Calculated properties

With the study of a defect in HSE06 (in r2SCAN+rVV10's lattice), we obtain for a Fe-for-Al substitution (Fe_Al) in Al4AsSb3 [P-43m] an acceptor transition level of the defect above the valence band maximum (HSE06) of 0.38 eV and a depth of the deepest CTL from the closest band edge (HSE06 hybrid functional) of 0.38 eV. With r²SCAN, we obtain for Ag2P3 [C2/m] a bulk modulus B of 75 GPa. Calculations on Ba3NSn [P4/mmm] with r²SCAN (remark: the magnetic order is undecided) yield a maximum local magnetic moment of 0.34 Bohr magnetons, a μ_0M of 0.06 T, a magnitude of the spin polarization at the Fermi level of 62 % and a min(E_non-FM) − E_FM of 0.0 meV per magnetic atom. Calculations on a (110)-oriented surface of Al2MgN4Si [Pmn21] with r2SCAN+rVV10 yield a γ_surf of 2.3 J m⁻². Calculations on Bi14MoO24 [P1] with HSE06 yield a ΔH_f of -1.2 eV/atom. Calculations on CeIr3Si2 [Imma] with r²SCAN yield a density of 13.06 g/cm3, an energy above the lowest-energy combination of other phases of 27 meV atom⁻¹, a crystal binding energy relative to isolated atoms of 6.80 eV/atom and a DOS at the Fermi level of 0.53 per eV per atom. With r²SCAN, we obtain for a neutral N monovacancy (V_N) in N4Ti3Zr [R-3m] (N-rich) a formation enthalpy of 3.0 eV. With r2SCAN+U+rVV10, we obtain for CrCl2F [Immm] an interlayer slip barrier per unit area of 4.53 meV/Å^2 and an interlayer slip barrier (harder-to-shear interface if there are two) of 4.53 meV/Å^2. Calculations on S at an interstitial site (S_i) in hafnium titanate [P-1] with r2SCAN, against HSE06's band edges yield a donor transition level below the conduction band minimum of 2.32 eV, an acceptor ionization energy of 3.46 eV and a depth ΔE of the deepest defect level from the closer of E_c and E_v of 2.44 eV. With r²SCAN, we obtain for Y3Ir3Al [Cmcm] an atomic volume of 21 Å^3/atom. Calculations on Cu10Sb3 [P63/m] with r²SCAN yield a bulk modulus B of 115 GPa. With r²SCAN, we obtain for a (110)-oriented surface of Ni3RuSc4 [P4/mmm] a H2S adsorption energy ΔE_ads in the molecular state from r2SCAN of -1.14 eV.